Calculated properties

1. Mg2PtSn in P4/mmm: HSE near-Fermi-level density of states (DOS, window half-width ≈ 0.4 eV) 0.278 states/eV per atom
2. La2Ni3MnGe4 in P-4m2, In substituting for Ge (site 1 of 3), 1 in 16: r²SCAN near-Fermi-level density of states (DOS, window half-width ≈ 0.4 eV) 0.537 states/eV per atom, spin polarization near the Fermi level 1.46 %, net μ_spin per cell 15.04 Bohr magnetons, largest on-site spin moment 3.831 Bohr magnetons
3. Ti2FeIr2PdZnGa in I2_12_12_1: HSE near-Fermi-level density of states (DOS, window half-width ≈ 0.4 eV) 0.323 states/eV per atom, spin polarization near the Fermi level 14.39 %, largest on-site spin moment 2.696 Bohr magnetons
4. Mo3SnS6Se2 in P3m1, neutral selenium antisite on the molybdenum site (site 1 of 3), supercell of 36 atoms: HSE near-Fermi-level density of states (DOS, window half-width ≈ 0.4 eV) 0.072 states/eV per atom
5. TaPt in P4/nmm: HSE12s near-Fermi-level density of states (DOS, window half-width ≈ 0.4 eV) 0.363 states/eV per atom
6. Co2Ni2Si3Ge5 in Cm, neutral silicon vacancy (site 3 of 3), supercell of 36 atoms: HISS near-Fermi-level density of states (DOS, window half-width ≈ 0.4 eV) 0.221 states/eV per atom
7. Cu3InO6 in C2/m, mercury substituting for copper (4-fold site), on 1 of 9 sublattice sites: r²SCAN near-Fermi-level density of states (DOS, window half-width ≈ 0.4 eV) 0.213 states/eV per atom, spin polarization near the Fermi level -52.16 %
8. delta-Sb2Te, silver substituting for antimony (site 3 of 3), with 4.17% silver: HSE near-Fermi-level density of states (DOS, window half-width ≈ 0.4 eV) 0.219 states/eV per atom